Calculated properties

Crystal & Space group & Functional & net magnetisation without the 4f contribution [μB per formula unit] \\
\hline
DyMn2Ge2 & I4/mmm & r2SCAN & 0.00 \\